PdO2F5 (space group P1), at 1.5 gigapascals by PBEsol+DMFT → largest lasting moment of a d shell in the paramagnet 0.034 μB, largest instantaneous moment of a d shell 1.021 μB, mass enhancement of the quasiparticles 1.004
barium ruthenate (space group P63mc) by PBEsol+DMFT → largest lasting moment of a d shell in the paramagnet 0.788 μB, largest instantaneous moment of a d shell 1.663 μB, mass enhancement of the quasiparticles 2.009
MnIn12 (space group Im-3), at 1 GPa by PBEsol+DMFT → largest lasting moment of a d shell in the paramagnet 3.624 μB, largest instantaneous moment of a d shell 3.747 μB
ScMnF5 (space group C2/c) by PBEsol+DMFT → largest lasting moment of a d shell in the paramagnet 4.910 μB, largest instantaneous moment of a d shell 4.919 μB
Ru12Al2Ga (space group I4/m) by PBEsol+DMFT → largest lasting moment of a d shell in the paramagnet 0.195 μB, largest instantaneous moment of a d shell 1.578 μB, mass enhancement of the quasiparticles 1.262
SrVB4 (space group P6/mmm) by PBEsol+DMFT → largest lasting moment of a d shell in the paramagnet 0.163 μB, largest instantaneous moment of a d shell 1.772 μB, mass enhancement of the quasiparticles 1.112
CuCo2Sn2 (space group Pmma) by PBEsol+DMFT → largest lasting moment of a d shell in the paramagnet 0.267 μB, largest instantaneous moment of a d shell 1.377 μB, mass enhancement of the quasiparticles 1.465
Ti3InO (space group Cmcm), at 6 gigapascals by PBEsol+DMFT → largest lasting moment of a d shell in the paramagnet 0.234 μB, largest instantaneous moment of a d shell 1.644 μB, mass enhancement of the quasiparticles 1.290
Mg2Mn2S3Te (space group R3m) by PBEsol+DMFT → largest lasting moment of a d shell in the paramagnet 4.812 μB, largest instantaneous moment of a d shell 4.832 μB
VRuCo2 (space group P4/mmm) by PBEsol+DMFT → largest lasting moment of a d shell in the paramagnet 0.226 μB, largest instantaneous moment of a d shell 1.829 μB, mass enhancement of the quasiparticles 1.395
quaternary Heusler MnFeCoGa, biaxial ε_∥ = +1.5%, (001) plane by PBEsol+DMFT → largest lasting moment of a d shell in the paramagnet 3.033 μB, largest instantaneous moment of a d shell 3.313 μB
Mn3Ni5 (space group Cmmm) by PBEsol+DMFT → largest lasting moment of a d shell in the paramagnet 3.425 μB, largest instantaneous moment of a d shell 3.605 μB
Fe2PdNi9 (space group P4/mmm) by PBEsol+DMFT → largest lasting moment of a d shell in the paramagnet 2.512 μB, largest instantaneous moment of a d shell 2.740 μB
Mn4NiIr3 (space group I4/mmm) by PBEsol+DMFT → largest lasting moment of a d shell in the paramagnet 3.526 μB, largest instantaneous moment of a d shell 3.701 μB
rutile vanadium dioxide by PBEsol+DMFT → largest lasting moment of a d shell in the paramagnet 0.654 μB, largest instantaneous moment of a d shell 1.573 μB, mass enhancement of the quasiparticles 2.020
MnRh2Pb4 (space group P4/mmm) by PBEsol+DMFT (remark: not the ground state) → largest lasting moment of a d shell in the paramagnet 3.688 μB, largest instantaneous moment of a d shell 3.793 μB
RuCo5Cu2 (space group Immm), under +3% shear between [001] and [100] by PBEsol+DMFT → largest lasting moment of a d shell in the paramagnet 1.003 μB, largest instantaneous moment of a d shell 1.681 μB, mass enhancement of the quasiparticles 2.542
ReFe2Si (space group Fm-3m) by PBEsol+DMFT → largest lasting moment of a d shell in the paramagnet 1.124 μB, largest instantaneous moment of a d shell 1.926 μB
triiron tetraselenide (space group P63/m) by PBEsol+DMFT → largest lasting moment of a d shell in the paramagnet 1.141 μB, largest instantaneous moment of a d shell 2.036 μB, mass enhancement of the quasiparticles 2.526
Mg3MnO4 (space group Pmmm), +1.6% biaxial strain in the (010) plane by PBEsol+DMFT → largest lasting moment of a d shell in the paramagnet 4.831 μB, largest instantaneous moment of a d shell 4.848 μB
Sc3Rh2Pt (space group P4/mmm) by PBEsol+DMFT → largest lasting moment of a d shell in the paramagnet 0.047 μB, largest instantaneous moment of a d shell 1.178 μB, mass enhancement of the quasiparticles 1.042
ZnRuPd6 (space group P4/mmm) by PBEsol+DMFT → largest lasting moment of a d shell in the paramagnet 1.188 μB, largest instantaneous moment of a d shell 1.908 μB, mass enhancement of the quasiparticles 1.716
Mg3MoN3 (space group Cmcm) by PBEsol+DMFT → largest lasting moment of a d shell in the paramagnet 0.105 μB, largest instantaneous moment of a d shell 1.686 μB, mass enhancement of the quasiparticles 1.105
Ti4InN2S (space group P-6m2) by PBEsol+DMFT → largest lasting moment of a d shell in the paramagnet 0.121 μB, largest instantaneous moment of a d shell 1.554 μB, mass enhancement of the quasiparticles 1.199
Co4CuSe8 (space group F-43m), ε_[001] = +2.4%, uniaxial by PBEsol+DMFT → largest lasting moment of a d shell in the paramagnet 0.111 μB, largest instantaneous moment of a d shell 1.360 μB, mass enhancement of the quasiparticles 1.161
NaCrSe2 (space group P-3m1), at 4.5 gigapascals by PBEsol+DMFT → largest lasting moment of a d shell in the paramagnet 3.146 μB, largest instantaneous moment of a d shell 3.353 μB
ZrTaNi2Ge4 (space group P4mm), under +3.6% shear between [001] and [100] by PBEsol+DMFT → largest lasting moment of a d shell in the paramagnet 0.150 μB, largest instantaneous moment of a d shell 1.003 μB, mass enhancement of the quasiparticles 1.236
MnNbSe3 (space group P21/m) by PBEsol+DMFT → largest lasting moment of a d shell in the paramagnet 3.740 μB, largest instantaneous moment of a d shell 3.883 μB
FePd4Ni4 (space group I4/mmm) by PBEsol+DMFT → largest lasting moment of a d shell in the paramagnet 2.917 μB, largest instantaneous moment of a d shell 3.037 μB
MnPt4CoNi3 (space group Imm2), +3% (001) biaxial strain, out-of-plane dimension fixed by PBEsol+DMFT → largest lasting moment of a d shell in the paramagnet 3.765 μB, largest instantaneous moment of a d shell 3.901 μB
FeNi4Zn2Sn (space group P4/mmm) by PBEsol+DMFT (remark: not the ground state) → largest lasting moment of a d shell in the paramagnet 2.480 μB, largest instantaneous moment of a d shell 2.677 μB
Rb2ScRuO6 (space group Fm-3m), with the lattice vectors of K2ScRuO6 by PBEsol+DMFT → largest lasting moment of a d shell in the paramagnet 0.354 μB, largest instantaneous moment of a d shell 1.728 μB, mass enhancement of the quasiparticles 1.181